orthorhombic ZnV2S4 [Ima2] by r²SCAN shifted to the HSE06 gap => calculated absorption edge offset above E_g 0.19 eV, threshold energy for direct absorption of 10 per micrometer 1.61 eV, α_dir(589 nm) 38 per μm, theoretical maximum power conversion efficiency of a 0.5 μm thick solar cell from direct absorption 26.1 %
monoclinic Ta3Ni5Sb5 [C2] by r²SCAN shifted to the HSE06 gap => calculated absorption edge offset above E_g 0.48 eV, threshold energy for direct absorption of 10 per micrometer 1.58 eV, α_dir(589 nm) 42 per μm, theoretical maximum power conversion efficiency of a 0.5 μm thick solar cell from direct absorption 17.2 %